First-principles data

When the aqueous cleavage of the Nb-O bond of NbO(OH)2-ONbO(OH)2 (a cluster model of Nb2O5) by H2O2 (keeping its O-O bond) (3 further explicit waters, etchant at 1 mol/L, a path on which the metal first binds the new group) is calculated with ωB97M-V/SMD//B3LYP-D4 (remark: this method missed its lab check; no saddle was found, so a constrained structure stands in for it; includes the metal's uptake of water; the metal may hold too few waters; forms with a further bridge, which can be much lower, were left out), the electronic energy of the fourth saddle point (Nb–O dissociation step) relative to the separated-reactant asymptote is -89.2 kJ/mol.
We ran rev-vdW-DF2//r2SCAN+rVV10 on the reaction O-H* + O-Zr(C5H5)(NMe2)2* → (O)2Zr(C5H5)(NMe2)* + HNMe2 (later ligand exchange; following O-H* + ZrCp(NMe2)3 → O-Zr(C5H5)(NMe2)2* + HNMe2; the grafted Zr is bonded to two O of the surface) on hydroxylated HfO2 (monoclinic) (-111), 2.3 terminal + 2.3 bridging OH/nm^2 (1.31 nm² surface cell) (remark: not checked against measurements) and found that its energy of reaction to the separated products is 1.20 eV, its energy change of reaction to the separated products at the most favorable site identified is 0.77 eV, its ΔE_r to the adsorbed product state, prior to desorption is 0.70 eV and its energy of desorption of the gaseous product is 0.50 eV.
When an ordered monolayer of the carboxylic acid C13H26O2 (R-COOH → RCOO* + ½ H2, R = dodecyl) on pristine (110) facet of Nb (5.21 molecules/nm², 2 per cell) is calculated with rev-vdW-DF2 (remark: this kind of calculation missed its lab check; such changes were mostly too negative; a carboxylate has bent over, and binds through its carbon too), the coating-induced work function change is -1.15 eV.
We ran RPBE//rev-vdW-DF2 on SiH3Cl adsorbed on Si-terminated tetragonal MoSi2(112) precovered with 4.0 PF3 per nm² (1.24 nm² cell) (remark: the same calculation in rev-vdW-DF2 missed its lab check on clean surfaces; an adsorbed state may be short-lived; the layer has a lower arrangement that the search missed; the search may have missed a lower arrangement of the layer) and found that its adsorption energy E_ads (negative = bound) is 0.27 eV and its change in E_ads with respect to the pristine surface (positive = less strongly bound) is 0.13 eV.
We ran LAK ΔSCF on r2SCAN geometries on an O atom (neighbours Ga at 1.83 Å (which has 4 O), Ga at 1.86 Å (4 O), Zn at 1.99 Å (4 O)) in amorphous phase of In-Ga-Zn-O with 1:3:2 cation stoichiometry (quenched structure 8, no defects) (remark: not checked against measurements; a learned potential made the glass) and found that its O 1s binding energy relative to the average for oxygen in the defect-free film is 0.20 eV.
When one impact of a neutral 50 eV Ar atom on clean MgO(100) surface (normal impact, line of incidence missing the top O by 1.09 Å and the top Mg by 1.11 Å, substrate at 0 K, z measured downward from the highest host atom, z < 0 above) is calculated with r2SCAN molecular dynamics (remark: the total energy wasn't well conserved; one trajectory, not a mean), the potential energy gain after 274.3 fs is 17.69 eV and the potential energy gain after 358.3 fs is 12.94 eV.
When the WOCl3–Cl bond-breaking step WOCl4* → WOCl3* + Cl* on Si-terminated t-WSi2(112) with 3.2 N(CH3)2 nm⁻² preadsorbed (surface cell area 1.24 nm²) is calculated with harmonic transition-state theory on rev-vdW-DF2 (remark: this method missed its lab check on clean surfaces' barriers; the layer rearranges into a higher form than its reference, and a lower one may exist; any barrier to entering the layer is left out; may be too fast, as any rise to the separated fragments isn't counted), the log10 of the unblocked reaction probability per gas-surface encounter at 300 °C (no blocking by the layer) is 0.0.
We ran LC-ωPBE-D3(BJ)/SMD//B3LYP-D4 on the aqueous cleavage of the B-O bond of B(OH)F-OSi(OH)3 (a cluster model of borosilicate glass) by water (helped by NH3) (3 further explicit waters, etchant at 1 mol/L, associative path) (remark: this method missed its lab check; the change with temperature is unreliable) and found that its lg(k/s⁻¹) per bond from Eyring theory at 80 °C and c(etchant) = 1 mol/L is 4.2.
When Pd on Ca's site in CaF2 (Fm-3m) is calculated with hybrid DFT (HSE06) (remark: this charge state isn't settled), the minimum Pd–F interatomic distance in charge state +2 is 1.91 Å, the Δr(Pd) from the lattice site, q = +2 is 0.00 Å, the minimum Pd–F interatomic distance in charge state +1 is 1.98 Å, the Δr(Pd) from the lattice site, q = +1 is 0.01 Å, the minimum Pd–F interatomic distance in charge state 0 is 1.96 Å and the Δr(Pd) from the lattice site, q = 0 is 1.13 Å.
When a nearest-neighbor H_i–H_i pair in θ-Al2O3 (C2/m) (charge -1, spin 1/2, about C1 symmetry, nucleus: O with 3 Al at 1.76 to 1.86 Å, 2.34 Å from the atom with the most spin) is calculated with r2SCAN on HSE06 geometries (remark: this charge is never the stable one; in a test radical the isotropic part was over 25% off the all-electron value), the ¹⁷O hyperfine coupling (A_xx + A_yy + A_zz)/3 is -33.4 MHz and the uniaxial hyperfine constant b of the oxygen-17 nucleus (A∥ = a + 2b) is -7.62 MHz.
We ran HSE06 + one-dimensional multiphonon theory on Hg_Ti in rutile TiO2 (total magnetic moment 1 μB for q = +1 and 0 μB for q = 0) (remark: one charge is never the lowest (negative U); depends on the cell's size; the host also self-traps holes; other routes probably dominate; such values missed their lab check badly, and real capture can be far faster) and found that its direct NMP hole capture cross section, 300 K, charge state 0 is 2.9e-18 cm², its direct NMP hole capture cross section, 150 K, charge state 0 is 4.6e-18 cm², its direct NMP hole capture cross section, 450 K, charge state 0 is 2.1e-18 cm², its C_p (300 K, direct multiphonon capture, defect charge q = 0 before capture) is 2.1e-11 cm³/s and its E_a(σ_p) near 300 K, q = 0 before capture is -0.02 eV.
When the reaction Si2H6* → 2 SiH3* on Ni/Si-terminated NiSi(111) precovered with 0.6 iPr-dad per nm² (1.54 nm² cell, iPr-dad: 1,4-diisopropyl-1,4-diazabutadiene) is calculated with r2SCAN+rVV10//rev-vdW-DF2 (remark: the same calculation in rev-vdW-DF2 missed its lab check on clean surfaces' barriers; the clean surface's value is doubtful; the clean surface's cell may differ in width), the ΔE_a,app (covered − clean), with gas-phase reference states is -0.07 eV.